Calculated properties

Q: What does PBEsol give for ordered Si$_{0.5}$Ge$_{0.5}$O$_2$ (space group I4$_1$md)?
A: The reciprocal of the direction-averaged inverse hole effective mass is 1.251 m₀, the Hill-averaged shear modulus G$_H$ is 161.6 GPa, the isotropic Young's modulus in the Voigt–Reuss–Hill (VRH) scheme is 400.9 GPa, the maximum zone-centre phonon frequency ω$_{max}$ of the modelled cell is 878.8 cm-1, the formation energy referenced to the P42/mnm phases of GeO$_2$ and SiO$_2$ is 24.49 meV atom⁻¹ and the Poisson's ratio (Voigt–Reuss–Hill average) is 0.240.